Simulation summary

r²SCAN+rVV10 predicts that GaCl3 on amorphous SiO2 with 4.1 OH/nm² (molecular adsorbate, areal density 0.69 nm⁻²) (remark: one small patch, and a learned potential made the glass; the surface is metastable, as it has a lower form) has a surface preparation energy (distortion to the adsorption geometry) of 0.27 eV, a deformation energy of the adsorbate of 0.34 eV, an adsorbate-surface interaction energy relative to the deformed fragments of -1.99 eV, a non-local van der Waals contribution to the adsorption energy of -0.23 eV, a change in zero-point energy upon adsorption of 0.02 eV and a highest adsorbate harmonic frequency of 448 cm-1.
LAK on r²SCAN geometries predicts that a Zn atom (bonded to 5 O at 1.92 to 2.44 Å) in a-InGaZnO (In:Ga:Zn = 1:1:2) (quenched sample no. 2, free of defects) (remark: such values missed their lab check; a learned potential made the glass) has a ⁶⁷Zn NQCC (C_Q) of 21.7 MHz.
vdW-DF2 gives AlEt3 adsorbed on TiN(111), with a full layer of O in the places of the next N, and H on one O in three (molecular adsorbate, areal density 1.08 nm⁻²) (remark: an idealized termination) a min. d(Al–O), adsorbate Al to surface O of 2.02 angstrom.
DFT-r2SCAN predicts that interstitial H in a non-crystalline In-Ga-Zn mixed oxide (In:Ga:Zn = 2:2:1 by moles of metal) (two H–In bonds (1.76 Å, 1.79 Å), first O neighbour of H at 2.32 Å, defect in the -1 charge state) (remark: a learned potential made the glass; this method's wavenumbers just missed their lab check) has a maximum harmonic vibrational wavenumber of H of 2089 cm-1 and a Bader net charge on hydrogen of -0.41 e.
DFT-PBEsol gives Al substituting for Sc at the asymmetric 35.4° grain boundary (1 -4 1)/(-11 -4 5) (Σ27) in L12 Al3Sc (lowest arrangement found, 1.88 antisite atoms per nm²) (remark: not checked against measurements) a mean E_seg per antisite atom (vs. substitutional site in bulk Al3Sc, negative = bound) of -1.41 eV.
DFT-HSE06 predicts that aluminum on gallium's site with extra fluorine near the interface of amorphous SiO2 on amorphous InGaZnO4, model 2 (2.3 Å into the a-InGaZnO4 from interface 1) (remark: one site in one model; includes a wider rearrangement of the stack; its depth differs with its charge; this method missed its lab check) has a (+2/+1) charge transition level above the a-InGaZnO4 VBM of 1.09 eV.
PBEsol on r²SCAN geometries predicts that V_Mo migration in Mo (Im-3m) (self-diffusion) (remark: not checked against measurements) has a 3D migration barrier of 1.23 eV.
DFT-r2SCAN gives a N interstitial in baddeleyite-type HfO2 (spin state with total moment 0 μB for defect charge -1 and 1 μB for defect charge -2) (remark: one charge is never the lowest (negative U)) a mass-weighted lattice relaxation ΔQ between the -1 and -2 charge states of 6.10 amu^½ Å and a maximum displacement of any atom between the q = -1 and q = -2 geometries of 0.72 angstrom.
PBEsol on HSE06 geometries gives a Ga monovacancy in GaInO4Zn (P2/m) (Ga and Zn ordered in rows, charge -2, spin 1/2, about Cs symmetry, nucleus: Ga with 5 O at 1.82 to 2.18 Å, 3.92 Å from the atom with the most spin, mean of 2 alike) (remark: this charge is never the stable one; a lower, rearranged state exists; the state is in doubt) a ⁶⁹Ga quadrupole coupling constant of -14.2 MHz and a Voronoi spin population of the atom of 0.000 electrons.
rev-vdW-DF2 predicts that the reaction Ti(N(CH3)2)2Cl2* → Ti(N(CH3)2)Cl2* + N(CH3)2* on Si-terminated C54-TiSi2(111) precovered with 17.6 Si per nm² (lateral cell area: 1.36 nm²) (remark: this method missed its lab check on clean surfaces' barriers; the layer has a lower arrangement that the search missed; the saddle has no imaginary mode on a rigid slab; counts from the reactant's rearranged layer; the search may have missed a lower arrangement of the layer; DFT didn't follow the whole path) has an Ea,app (from the gas-phase reactant) of -0.74 eV.
transition-state theory on ωB97M-V//r²SCAN+rVV10 gives the reaction OH* + EtOH → OEt* + H2O (EtOH = ethanol) on model native oxide of Mo: a-MoO3, 4.1 OH nm⁻² (1.46 nm² surface unit cell, gas-phase pressure of 10 Pa) (remark: r2SCAN+rVV10 missed its lab check on sticking probabilities; one patch of a glass that a learned potential made) an Arrhenius parameter Ea for the rate constant from the adsorbed state at 250 °C of 0.98 eV, a log10 of the surface reaction rate constant relative to the adsorbed state, k in s⁻¹, T = 250 °C of 3.1 and a decadic logarithm of the reaction probability per incident molecule at 250 °C of -5.2.
ωB97X-D3(BJ) gives gas-phase ligand exchange between AlH(CH3)2 and SiCl4 to form AlH(CH3)Cl and SiCl3CH3 a reacting Al-C bond length in reactant 1 of 1.95 angstrom, a Mayer bond order of the reacting Al-C bond in the first reactant of 1.06, a Hirshfeld atomic charge on aluminum in reactant 1 of 0.55 e, a reacting Si-Cl bond distance in reactant 2 of 2.02 angstrom, a Mayer bond order of the reacting Si-Cl bond in the second reactant of 1.25 and a Hirshfeld charge on Si in the second reactant of 0.34 e.
DFT-r2SCAN predicts that ZrO2 (polar orthorhombic Pca2₁) doped with Sr on 3.12% of the cation sublattice and charge-balanced by vacancies on 1.56% of O sites ((111) film, 0% biaxial strain, Zr31SrO63 SQS cell, homogeneous polarization switching via Pbcm with O crossing the cation planes) (remark: the same calculation in r2SCAN+rVV10 missed its lab check; real films switch at far lower fields) has an Ec (intrinsic, max. path slope, forward) of 16.1 MV/cm and an intrinsic coercive field from the maximum slope of the switching path, backward of 15.1 MV/cm.
ωB97M-V//PBE0-D3(BJ) gives the gas-phase reaction SiCl3OCH(CH3)2 → CH3CHCH2 + SiCl3OH (remark: this method missed its lab check on main-group barriers) an activation enthalpy of an individual reaction step at 298 K of 219.8 kJ mol⁻¹.
binary-encounter-Bethe (BEB) theory on Hartree-Fock orbitals with an ωB97M-V threshold predicts that gaseous SeCl(OiPr) (name: chloro(isopropoxo)selenium) (remark: not checked against measurements) has a maximum total electron ionization cross section σ_max of 15.9 Å² and an electron energy at the ionization cross section maximum of 75 eV.
scalar-relativistic CCSD(T) predicts that an isolated neutral Na–Bi atom pair (lowest-lying state found, measured from the free-atom dissociation limit) (remark: not checked against measurements) has an interaction energy at a separation of 0.35 Å of 3799.8 eV, an interaction energy at a separation of 0.4 Å of 2667.7 eV, an interaction energy at a separation of 0.45 Å of 1916.2 eV, an interaction energy at a separation of 0.5 Å of 1399.4 eV, an interaction energy at a separation of 0.6 Å of 785.8 eV and an interaction energy at a separation of 0.7 Å of 471.9 eV.